Computed values

1. RuRh5 in P2/m, #10: HSE06 density of states within about 0.4 eV of the Fermi level 0.837 states/eV per atom
2. Hf2SnPtSe8 in P2/m, #10, uniaxial strain ε = -2.4% along [100]: r2SCAN+D3(BJ) density of states within about 0.4 eV of the Fermi level 0.194 states/eV per atom, energy relative to the unstrained cell 3.375 meV/atom, uniaxial stress, positive in tension -1.919 GPa
3. nine-layer rhombohedral BaRuO3, +1.6% strain along [0001], no Poisson relaxation: WC density of states within about 0.4 eV of the Fermi level 0.598 states/eV per atom
4. MoSnS3Se in C2/m, #12, using the ZrSnS3Se cell parameters: HSE06 density of states within about 0.4 eV of the Fermi level 0.360 states/eV per atom
5. Ti2NbMo3 in Pm: PBEsol density of states within about 0.4 eV of the Fermi level 0.920 states/eV per atom
6. Cd3Au3Ag2 in C2/m: LDA density of states within about 0.4 eV of the Fermi level 0.278 states/eV per atom
7. CaIn4Sb2 in C2/m: HSE06 density of states within about 0.4 eV of the Fermi level 0.414 states/eV per atom, highest zone-centre vibration of the computed cell 183.2 cm⁻¹
8. In4Bi3N in P-43m, #215: PBEsol density of states within about 0.4 eV of the Fermi level 0.496 states/eV per atom, highest zone-centre vibration of the computed cell 391.2 cm⁻¹